| crystal | symmetry | case | method | remark | result |
|---|---|---|---|---|---|
| elementary step Si2H6* → SiH3SiH2* + H* on (CH3)3CN-covered Mo(110) with 1.7 preadsorbed (CH3)3CN per nm² | - | 1.75 nm² cell | rev-vdW-DF2 | this method missed its lab check on clean surfaces' barriers; an adsorbed state may be short-lived; only a state on top of the layer, and a chemisorbed one may have been missed; it may split as it lands; the saddle is mainly another motion than the bond's breaking | activation energy (E_a) relative to the adsorbed reactant state 0.04 eV |
| niobium selenide (Nb3Se4) | No. 176 | r2SCAN structure | r²SCAN + Boltzmann transport with a constant relaxation time | this method missed its lab check on Hall coefficients for a constant mean free path; the mean Hall coefficient's sign depends on the scattering that is assumed; so anisotropic that a polycrystal's value can lie far from the mean | low-field Hall coefficient R_0 for H ∥ a at T = 295 K -12.9 ×10⁻¹⁰ m³/C; low-field ordinary R_H (295 K, H ∥ c) 37.3 ×10⁻¹⁰ m³/C; ordinary Hall effect (OHE) coefficient averaged over orientations at 295 K (weak field, negative for electrons) 3.81 ×10⁻¹⁰ m³/C |
| hydroxylated monoclinic ZrO2(-111), with 4.5 bridging OH per nm² | - | O atom (in C4H10O3P; bonded to P; accepting an H bond from O) of reacted BuPO3H2 (split into C4H10O3P (on Zr) and H (on O)), coverage 0.75 per nm² | PBEsol ΔSCF on r²SCAN+rVV10 geometries | not checked against measurements; other products may be lower | core-level O 1s binding-energy shift (relative to O bonded to P in gaseous BuPO3H2) -1.09 eV |
| molybdenum silicide (MoSi2) | No. 139 | free-standing [110] nanowire (d = 0.47 nm), 6 atoms per repeat, as Mo2Si4 | r²SCAN | this method missed its lab check on elements' work functions; partly reconstructed from the ideal cut; magnetic here, unlike the bulk, perhaps spuriously | WF 4.55 eV |
| gas-phase dipolar dissociation e⁻ + FeS → Fe⁺ + S⁻ + e⁻ | - | - | ωB97M-V//ωB97X-D3(BJ) | not checked against measurements; a ground state's spin is unsure | thermochemical reaction threshold ΔE(0 K) 8.96 eV |
| 2H-AlN | - | Ge dopant on a N site, net spin 2 μB at charge +1 and 1 μB at charge 0 | r²SCAN | such values missed their lab check | FWHM at 0 K of the luminescence from electron capture by a centre of charge +1 0.50 eV; photoluminescence linewidth at 0 K for recombination of a valence-band hole with the defect in charge state 0 0.46 eV |
| gas-phase reaction W(O)H4 → W(O)H3 + H | - | - | a collision-limit estimate on CCSD(T)//PBE0-D3(BJ) | not checked against measurements | log₁₀ of the upper-bound high-pressure-limit rate coefficient in s⁻¹ at 200 °C -12.8; log₁₀ of the upper-bound high-pressure-limit rate coefficient in s⁻¹ at 300 °C -7.6; log₁₀ of the upper-bound high-pressure-limit rate coefficient in s⁻¹ at 400 °C -3.9 |
| amorphous InGaZnO4 | - | O atom (neighbours Ga at 1.86 Å (which has 3 O), In at 2.10 Å (6 O), In at 2.25 Å (6 O); 2.81 Å from the defect) at interstitial H (charge -1; as H on metal; nearest metals Ga at 1.6 Å, Zn at 2.9 Å, Ga at 3.2 Å, In at 3.2 Å and Ga at 3.3 Å) | LAK ΔSCF on r²SCAN geometries | not checked against measurements; a learned potential made the glass; usually not the lowest form at this charge; without the cell's charged background, about 0.2 eV higher per unit of positive charge | O 1s binding energy relative to the average for oxygen in the defect-free film -0.60 eV |
| unsupported (111) nanosheet of 5 cation layers taken from the cubic P-43m polymorph of HfO2 | - | with 2 × (O replaced by 2 F) on each face per 44 Å² cell | r²SCAN+rVV10 | not checked against measurements; the film left that phase as it relaxed, and what it became depends on the search; the k-mesh can miss a band edge | IP (average of both sides) 9.41 eV; χ (mean of both faces) 3.96 eV; computed bandgap energy (counting any surface states) 5.4 eV |
| otherwise H-covered GaN(0001) | - | reaction NH2* + H* → NH3(g) (recombinative desorption) at two neighbouring top atoms (Ga-NH2 and Ga-H), H on three top atoms in four, 1.05 nm² cell | transition-state theory on RPBE//r²SCAN+rVV10 | r2SCAN+rVV10 missed its lab check on barriers; the products lie above the transition state; the surface rearranged as it relaxed | log k (base 10, s⁻¹), 700 °C 6.8; log k (base 10, s⁻¹), 900 °C 8.0; log k (base 10, s⁻¹), 1100 °C 8.9 |
| D8m Mo5Si3 | - | - | rev-vdW-DF2 | - | enthalpy of formation at 298 K (harmonic approximation) -0.368 eV atom⁻¹ |
| H-passivated Si(100)-2×1 (one H on every dimer atom) after an uptake of 5.1 HCl/nm² | - | recoil ejection of SiCl3 from the surface, kick along the outward normal to the group SiCl3 as a whole, which has 1 Si-Si bond to the surface and whose Si lies 1.07 Å below the highest atom, 1.18 nm² cell at 0 K | r²SCAN molecular dynamics | this method missed its lab check on differences between elements' cohesive energies; the threshold for a recoil of one of its atoms alone could be quite different | min. recoil energy required for ejection 4.33 eV; recoil threshold energy normalised by the frozen-atom removal energy 1.48 |